With HSE06, we obtain for nitrogen incorporated on the oxygen sublattice paired with hydrogen at an interstitial site in cubic MgO (magnesium oxide) (Fm$\bar{3}$m) (charge +1, spin 1/2, about Cs symmetry, nucleus: Mg with 1 H at 1.94 Å, 5 O at 1.96 to 2.14 Å and 1 N at 2.29 Å, 2.29 Å from the atom with the most spin, mean of 2 alike) an e²qQ/h for ²⁵Mg of 2.92 MHz, an EFG asymmetry parameter η of 0.09, a net spin within the atom's Voronoi cell of 0.005 electrons, a PAW-sphere s spin population of the atom of -0.001 electrons, a local p-channel spin population (PAW-sphere projection) of 0.001 electrons and a d-orbital spin population in the atom's PAW sphere of 0.002 electrons.